Simulation summary

crystal & symmetry & system & method & remark & surface energy γ [J/m2] \\
\hline
ordered CdTe0.875Se0.125 & F-43m, cubic & (110) slab & r2SCAN+rVV10 & - & 0.38 \\
Mo2B2O9 & P21/c, monoclinic & (10-2) slab & r²SCAN & - & 0.22 \\
Pd8Sb & I4/mmm, tetragonal & (411) slab & r²SCAN & - & 1.48 \\
Mn4(SeO3)3(TeO3) & Pm & (110) surface & r2SCAN+U & - & 0.47 \\
TlCd5O(OH)6F5 & P1, triclinic & (112) slab & r2SCAN+rVV10 & - & 0.72 \\
YTi3Mo2Fe12 & P-62m, hexagonal & (10-11) slab & r²SCAN & - & 2.28 \\
Li3Be2As2Cl & I4/mmm & (107) surface & r²SCAN & - & 0.44 \\
LiSr2HgSnBi & P3m1, trigonal & (01-12) slab & r²SCAN & - & 0.63 \\
Ba2NiAs2 & Cmcm & (150) surface, no spin & r²SCAN & perhaps lowered by a distortion & 0.44 \\
Na4Li7Cu3SiTe9 & C2221, orthorhombic & (100) slab & r²SCAN & - & 0.22 \\
GeTcO4 & P2/c, monoclinic & (110) slab & r²SCAN & - & 1.21 \\
RbCO2N4 & C2/c, monoclinic & (11-3) slab & r2SCAN+rVV10 & - & 0.22 \\
hafnium oxide & Pca21, orthorhombic & (111) slab & r²SCAN & may be polar & 1.65 \\
metaboric acid & P212121, orthorhombic & (100) slab & r2SCAN+rVV10 & - & 0.42 \\
Hf6WSb2 & P-62m, hexagonal & (21-30) slab & r²SCAN & - & 1.59 \\
Ta3W & P4/mmm, tetragonal & (111) slab & r²SCAN & - & 2.89 \\
Tl2Se2O7 & P1 & (1-11) surface & r²SCAN & - & 0.15 \\
V3O4 & I4132, cubic & (100) slab & r²SCAN & - & 1.15 \\
LiSr4CuNi2N4 & Fmmm, orthorhombic & (001) slab, non-spin-polarized & r²SCAN & - & 1.18 \\
Ca2AuRuO6 & Imma, orthorhombic & (011) slab & r²SCAN & may be polar & 1.19 \\
SrCaAlAsO6 & Cm & (010) surface & r²SCAN & - & 1.49 \\
strontium iodide & Pbca, orthorhombic & (100) slab & r2SCAN+rVV10 & - & 0.30 \\
ZrTi3CrMn3Fe4 & Pm, monoclinic & (001) slab & r²SCAN & - & 2.52 \\
BaGd2O4 & Pnma, orthorhombic & (001) slab & r²SCAN & - & 0.85 \\